- hydroxylated monoclinic ZrO₂(1̄11) surface (4.5 bridging OH/nm²), Cl atom (bonded to Si, and to Zr of the surface; one of 2 alike) of intact adsorbed SiCl4, adsorbate coverage of 0.75 per nm²: r2SCAN+rVV10 (remark: partly dissociated, with a bond stretched by over 18%; a bond of the surface opens) bond length Cl-Si 2.47 Å, bond length Cl-Zr (to the surface) 2.67 Å, height above the adsorbate-free surface's top heavy atom 0.7 Å
- 4H-silicon carbide, As_Si–Cl_C center, 4H polytype, charge state -1, C1 symmetry, close to Cs: RPBE at r2SCAN's lattice bond length Cl-Si (the shortest at the defect) 2.156 Å
- Si(100)-(2×1), with one OH and one H on each dimer, and every OH on the same side of the row, Cl atom (bonded to Si of the surface) of reacted SnCl4 (split into Cl3Sn (on Si) and Cl (on Si)), coverage 0.85 per nm²: r2SCAN+rVV10 (remark: the surface is metastable, as it has a lower form; other products may be lower) bond length Cl-Si (to the surface) 2.08 Å, height above the adsorbate-free surface's top heavy atom 0.0 Å
- pristine (001) facet of m-HfO₂, Cl atom (bonded to Si, and to Hf of the surface) of intact adsorbed Si2Cl6, adsorbate coverage of 0.95 per nm²: r2SCAN+rVV10 (remark: the surface is metastable, as it has a lower form; at best metastable, as a reacted form is lower) bond length Cl-Si 2.19 Å, bond length Cl-Hf (to the surface) 2.71 Å, height above the adsorbate-free surface's top heavy atom 1.5 Å